## cubic Ba3SiO in Pm-3m
r²SCAN results
atomic volume: 31 A^3/atom

## tetragonal Gd4BiSbO4 in P4/mmm
GGA-PBEsol results
D(E) averaged from about 0.2 eV below to about 0.2 eV above E_F: 0.145 states/eV per atom
spin polarization near E_F: -8.56 %
Voigt–Reuss–Hill shear modulus: 36.21 GPa
Young's modulus (Voigt–Reuss–Hill average): 93.15 GPa
elastic stiffness coefficient c11: 135.8 GPa
elastic stiffness coefficient c12: 65.90 GPa

## tetragonal MgCu2Ga in I-4m2
GGA-PBEsol results
D(E) averaged from about 0.2 eV below to about 0.2 eV above E_F: 0.308 states/eV per atom
Fermi velocity averaged over the Fermi surface: 8.659 10⁵ m/s

## trigonal Mg6Rh2Pt in P-3m1
HSE results
remark: doubtful: it includes the strain energy of another functional's geometry
E_form: -0.6 eV per atom

## cubic TiTa15 in Pm-3m
PET-OMat-S (machine-learned potential) results
remark: without LO-TO splitting
highest-frequency Γ mode without LO–TO splitting: 181 cm-1

## orthorhombic C10H6As4O4 in Fmmm
r²SCAN+D3(BJ) results
D(E) averaged from about 0.4 eV below to about 0.4 eV above E_F: 0.054 states/eV per atom

## monoclinic VSn2S2Te2Se2 in C2/m
rev-vdW-DF2 results
atomic volume: 25 A^3/atom

## tetragonal Ta4Ni in I4/m
MACE-MPA-0 (machine-learned potential) results
atomic volume: 17 A^3/atom

## orthorhombic Mg2Ge3 in Pnnm
PET-OMAD-S (machine-learned potential) results
atomic volume: 20 A^3/atom

## TaTiS2Se2, ultrathin sheet
GGA-PBEsol results
remark: doubtful
work function Φ: 5.7 eV

## rhombohedral Ag2HfWO6 in R3
r²SCAN results
atomic volume: 14 A^3/atom

## monoclinic InHfTi2N4 in P2/m
r²SCAN results
atomic volume: 11 A^3/atom